crystal; case; method; remark; result
Si(100)-(2×1) with the dangling bond of every dimer atom saturated by one Cl; "surface Si atom (bonded to Cl and 3 Si, and to C of the adsorbate; 1.8 Å below the adsorbate-free surface's top heavy atom) beside intact adsorbed CH2, adsorbed at a surface density of 0.85 × 10¹⁴ per cm²"; r2SCAN on r2SCAN+rVV10 geometries; at best metastable, as a reacted form is lower; "Bader charge on Si in the ground state 1.31 e; Bader charge on Si in the core-hole state, including the charge of the hole -0.13 e"
Si–O bond cleavage in Si(OH)F2-OSi(OH)3 (SiO2 cluster model) by HF with H3PO4 in aqueous solution; associative mechanism, 3 additional explicit waters, preformed etchant complex at 1 mol/L; r2SCAN-D4/SMD//B3LYP-D4; this method missed its lab check; "overall free-energy barrier ΔG‡ (25 °C, largest climb from the reactants or any earlier minimum) 33.6 kJ/mol; log10 of the pseudo-first-order Eyring rate constant per bond in s⁻¹ at 25 °C and 1 mol/L preassociated etchant 6.9"